Formula	Symmetry	Method	Remark	Result
LaMn$_2$GeN	#63	r2SCAN meta-GGA	-	mean atomic spin moment of manganese including its induced spin density 3.84 Bohr magnetons
Sr$_3$CaMnO$_6$	#167	r2SCAN+U	-	mean atomic spin moment of manganese including its induced spin density 3 Bohr magnetons
CoNb$_2$O$_6$	#136	r2SCAN+U	-	mean atomic spin moment of cobalt including its induced spin density 3 Bohr magnetons
Sr$_2$SnVO$_6$	#14	r2SCAN+U	-	mean atomic spin moment of vanadium including its induced spin density 1 Bohr magnetons
NbV$_2$Ga	#123	r2SCAN meta-GGA	With all its spins parallel, the crystal lies 107 meV per spin above this order in r2SCAN, which is far less than in the model. So its spins don't follow the model, and none of these values can be relied on	mean atomic spin moment of vanadium including its induced spin density 1.69 Bohr magnetons
Sc2V2O7	Fd-3m	r2SCAN+U	-	mean atomic spin moment of vanadium including its induced spin density 1 Bohr magnetons
CsNaCoCl4	P21/m	r2SCAN+U+rVV10	-	mean atomic spin moment of cobalt including its induced spin density 3 Bohr magnetons
Cs2ReCl5F	I4mm	r2SCAN+rVV10	-	mean atomic spin moment of rhenium including its induced spin density 3 Bohr magnetons
Tl$_2$VBr$_5$Cl	#107	r2SCAN+U+rVV10	-	mean atomic spin moment of vanadium including its induced spin density 1 Bohr magnetons
ScTi$_2$Ga$_2$	#127	r2SCAN meta-GGA	With all its spins parallel, the crystal lies 39 meV per spin above this order in r2SCAN, which is far more than in the model. So its spins don't follow the model, and none of these values can be relied on	mean atomic spin moment of titanium including its induced spin density 2.74 Bohr magnetons
Ba3Nb2MoO9	P-3m1	r2SCAN meta-GGA	-	mean atomic spin moment of molybdenum including its induced spin density 1.99 Bohr magnetons
MnGa$_2$I$_6$Cl$_2$	#12	r2SCAN+U+rVV10	-	mean atomic spin moment of manganese including its induced spin density 5 Bohr magnetons
MnPaSi$_2$O$_8$	#119	r2SCAN meta-GGA	-	mean atomic spin moment of manganese including its induced spin density 3.99 Bohr magnetons
SrRuO$_4$	#88	r2SCAN meta-GGA	-	mean atomic spin moment of ruthenium including its induced spin density 2 Bohr magnetons
NaMoCl$_6$	#84	r2SCAN+U+rVV10	-	mean atomic spin moment of molybdenum including its induced spin density 1 Bohr magnetons
LaHfGa	#129	r2SCAN meta-GGA	-	mean atomic spin moment of lanthanum including its induced spin density 0.50 Bohr magnetons
CaY$_2$VO$_6$	#1	r2SCAN+U	-	mean atomic spin moment of vanadium including its induced spin density 1 Bohr magnetons
HgMnTeO$_6$	#149	r2SCAN+U	-	mean atomic spin moment of manganese including its induced spin density 3 Bohr magnetons
LiHf$_2$VF$_{11}$	#12	r2SCAN+U	-	mean atomic spin moment of vanadium including its induced spin density 3 Bohr magnetons
BiFe(AsO4)2	I-4m2	r2SCAN+U	-	mean atomic spin moment of iron including its induced spin density 5 Bohr magnetons
CoTe$_6$O$_{13}$	#2	r2SCAN+U	-	mean atomic spin moment of cobalt including its induced spin density 3 Bohr magnetons
Cu$_2$FeSiS$_4$	#31	r2SCAN meta-GGA	-	mean atomic spin moment of iron including its induced spin density 4 Bohr magnetons
CoFeSe2	P-4m2	r2SCAN meta-GGA	-	mean atomic spin moment of cobalt including its induced spin density 2.03 Bohr magnetons; mean atomic spin moment of iron including its induced spin density 3.55 Bohr magnetons
AgCuIrO$_4$	#74	r2SCAN meta-GGA	-	mean atomic spin moment of copper including its induced spin density 0.49 Bohr magnetons; mean atomic spin moment of iridium including its induced spin density 1.42 Bohr magnetons
NaNi$_2$P$_3$O$_{10}$	#11	r2SCAN+U	-	mean atomic spin moment of nickel including its induced spin density 2 Bohr magnetons
MnGa$_2$AsO$_8$	#65	r2SCAN meta-GGA	-	mean atomic spin moment of manganese including its induced spin density 2.24 Bohr magnetons
Rb2CoSe2	Ibam	r2SCAN meta-GGA	-	mean atomic spin moment of cobalt including its induced spin density 2.81 Bohr magnetons
C$_6$H$_8$GdNO$_9$S	#2	r2SCAN+rVV10	-	mean atomic spin moment of gadolinium including its induced spin density 7 Bohr magnetons
Na2Cr(CO3)(PO4)	P21/m	r2SCAN+U	-	mean atomic spin moment of chromium including its induced spin density 3 Bohr magnetons
CaLaFeTiO$_6$	#7	r2SCAN+U	-	mean atomic spin moment of iron including its induced spin density 5 Bohr magnetons
TaCrGaC	#164	r2SCAN meta-GGA	-	mean atomic spin moment of chromium including its induced spin density 2.26 Bohr magnetons
Sr$_2$HfVO$_6$	#12	r2SCAN+U	-	mean atomic spin moment of vanadium including its induced spin density 1 Bohr magnetons